Calculations on monoclinic GeSi2N4 in Pm, #6 (-2.4% (001) biaxial strain) with GGA-PBEsol yield an energy relative to the unstrained cell of 17.02 meV/atom and a mean in-plane stress, positive in tension of -10.32 GPa.